First-principles data

According to DFT (PBEsol), Zr randomly substituted for Sc in cubic Al3Sc intermetallic in Pm-3m (c = 5.8/100 per lattice site, or 23% relative to Sc sites only) has a density of states at the Fermi level of 0.33 states/(eV atom).

According to PBEsol + non-self-consistent spin-orbit coupling on rescaled r2SCAN geometries, a free-standing 0.99 nm diameter [110] nanowire of OsAl in Pm-3m (24 atoms per repeat, as Al12Os12) (remark: partly reconstructed from the ideal cut) has a density of states at the Fermi level of 0.263 states/(eV atom).

At the PBEsol on rescaled r2SCAN geometries level, a free-standing 0.85 nm thick (100) film of Mo2N in I41/amd (4 atomic layers) shows a density of states at the Fermi level of 0.549 states/(eV atom).

According to PBEsol + non-self-consistent spin-orbit coupling on rescaled r2SCAN geometries, an unsupported (110) film with a thickness of 1.74 nm, made of cubic TaC (tantalum carbide) in Fm-3m (number of atomic layers N = 11) has a density of states at the Fermi level of 0.360 states/(eV atom).

At the r2SCAN meta-GGA level, an unsupported (112) film with a thickness of 0.68 nm, made of tetragonal NbAs (niobium arsenide) in I41md (asymmetric slab of 6 atomic layers, ordered N adlayer (3.2 atoms/nm²) on the Nb-terminated top surface) (remark: magnetic here, unlike the bulk, perhaps spuriously; functionals differ widely on its moments) shows a N(E_F) per atom of the conductor of 0.236 states/(eV atom).

According to LDA on PBEsol geometries, nitrogen atoms inserted at random interstitial positions in cubic IrAl intermetallic in Pm-3m (concentration of 6.1 per 100 lattice sites, starting from the MLIP-selected site) (remark: the interstitials may not be on their most stable site; many interstitials left their starting site) has a density of states at the Fermi level of 0.18 states/(eV atom).

At the r2SCAN on PBEsol geometries level, randomly placed Nb atoms on Rh sites in Rh in Fm-3m (5.8 per 100 lattice sites) shows a density of states at the Fermi level of 1.1 states/(eV atom).

At the RPBE on rescaled r2SCAN geometries level, an unsupported (112) film with a thickness of 0.66 nm, made of tetragonal NbP (niobium phosphide) in I41md (asymmetric slab of 6 atomic layers, ordered N adlayer (3.4 atoms/nm²) on the Nb-terminated top surface) (remark: functionals differ widely on its moments) shows a N(E_F) per atom of the conductor of 0.653 states/(eV atom).

At the r2SCAN meta-GGA level, an unsupported (100) film with a thickness of 1.06 nm, made of cubic TiN (titanium nitride) in Fm-3m (thickness: 5 atomic layers, adsorbate: F (ordered, top side only), coverage: 5.6 atoms/nm²) shows a N(E_F) per atom of the conductor of 0.453 states/(eV atom).

At the PBEsol + non-self-consistent spin-orbit coupling on rescaled r2SCAN geometries level, an unsupported (0001) film with a thickness of 0.65 nm, made of hexagonal Os in P63/mmc (thickness: 3 atomic layers, adsorbate: N (ordered, top side only), coverage: 7.7 atoms/nm²) shows a N(E_F) per atom of the conductor of 0.923 states/(eV atom).

According to LDA on PBEsol geometries, Mo randomly substituted for Ti in orthorhombic TiSi2 (titanium silicide) in Fddd (c = 6.2/100 per lattice site, or 19% relative to Ti sites only) has a density of states at the Fermi level of 0.24 states/(eV atom).

According to PBEsol on rescaled r2SCAN geometries, an unsupported (100) film with a thickness of 0.73 nm, made of cubic PtAl intermetallic in P213 (6-atomic-layer slab, both surfaces Al/Pt-terminated and cut 0.92 Å above the next Al/Pt layer, ordered F adlayer on the top surface at 4.2 atoms/nm²) has a N(E_F) per atom of the conductor of 0.259 states/(eV atom).

According to PBEsol on rescaled r2SCAN geometries, a free-standing [100] nanowire (d = 0.47 nm) of cubic PtAl2 intermetallic in Fm-3m (6 atoms/cell, cell formula Al4Pt2) has a density of states at the Fermi level of 0.447 states/(eV atom).

At the PBEsol + non-self-consistent spin-orbit coupling on rescaled r2SCAN geometries level, an unsupported (100) film with a thickness of 3.08 nm, made of cubic TaN (tantalum nitride) in Fm-3m (number of atomic layers N = 14) (remark: partly reconstructed from the ideal cut) shows a density of states at the Fermi level of 0.389 states/(eV atom).

According to r2SCAN on PBEsol geometries, Rh randomly substituted for Ru in cubic RuAl intermetallic in Pm-3m (c = 6.1/100 per lattice site, or 12% relative to Ru sites only) has a density of states at the Fermi level of 0.71 states/(eV atom).

According to PBEsol + non-self-consistent spin-orbit coupling on rescaled r2SCAN geometries, a free-standing 0.44 nm diameter [100] nanowire of HfN in Fm-3m (6 atoms per repeat, as Hf3N3) (remark: run without spin, though it may be magnetic) has a density of states at the Fermi level of 0.727 states/(eV atom).